Simulation summary

β-SnB4O7(100) surface, B termination above 2 O and, on the other side, SnO termination above B / r2SCAN / mean surface energy 0.66 J/m² / empty surface states below conduction bottom 0.86 eV / mean tensile surface stress averaged over directions 0.4 N/m
Mg3W2Al18 intermetallic (Fd-3m), (111) surface plane, 3 Al termination above 3 Al and Mg and, on the other side, 6 Al termination above 3 Al / r2SCAN / mean surface energy 1.11 J/m² / mean tensile surface stress averaged over directions 1.8 N/m
Sr2TiMoO6 (strontium titanium molybdenum oxide) (C2/m), (110) surface plane, Ti termination above O and, on the other side, O termination above SrO / r2SCAN+U / mean surface energy 1.48 J/m² / filled surface states above valence top 0.42 eV / mean tensile surface stress averaged over directions -1.6 N/m
V2Ru intermetallic (I4/mmm), (001) surface plane, V termination above V and, on the other side, Ru termination above V / r2SCAN / mean surface energy 3.30 J/m² / mean tensile surface stress averaged over directions 2.5 N/m
MgZn7O8 (magnesium zinc oxide) (P3m1), (10-10) surface plane, Zn2O2 termination above Zn2O2 and Zn2O2 and, on the other side, MgZnO2 termination above Zn2O2 / r2SCAN / mean surface energy 1.19 J/m² / filled surface states above valence top 0.46 eV / mean tensile surface stress averaged over directions -1.3 N/m
LaCuZn2 intermetallic (Cmcm), (001) surface plane, LaCu termination above Zn and, on the other side, Zn termination above Zn / r2SCAN / mean surface energy 1.18 J/m² / mean tensile surface stress averaged over directions 0.0 N/m
HgZnS2 (mercury zinc sulfide) (Cm), (30-1) surface plane, Hg2Zn2S3 termination above S and, on the other side, S termination above Hg2Zn2S3 / r2SCAN / mean surface energy 0.39 J/m² / mean tensile surface stress averaged over directions 0.2 N/m
CsCl-type LaCd (Pm-3m), (100) surface, ending in La over Cd and, on the other side, ending in Cd over La / r2SCAN / mean surface energy 0.97 J/m² / mean tensile surface stress averaged over directions 0.8 N/m